AlCu₂Rh in I4/mmm by HSE06 → energy of formation -0.42 eV per atom
W₂Nb₃TaC₃ in P3m1 by LDA → density of states within about 0.2 eV of the Fermi level 0.394 states/eV per atom
ordered Ga₀.₇₅Al₀.₂₅As₀.₂₅Sb₀.₂₅P₀.₅ in Pmm2 by PBEsol (remark: doubtful) → hole mass (harmonic mean over directions) 0.300 m_e
TlLi₂AsBr₆ in R-3 by LDA → hole mass (harmonic mean over directions) 0.426 m_e
PdBaSbO₆ in P312 by PBEsol → lowest optical phonon at the zone centre (negative if imaginary) 90.10 cm⁻¹
Cu₃Pt in Pm-3m, at 3 GPa by rMS-RPBEl → volume 12.3 Å³ per atom
LaCoAl5 in P4/mmm, at 3 GPa by PBEsol → lowest optical phonon at the zone centre (negative if imaginary) 147.9 cm⁻¹
In₃CuP₂Se₂ in P-4m2 by PBEsol (remark: without LO-TO splitting) → top optical phonon 321 cm⁻¹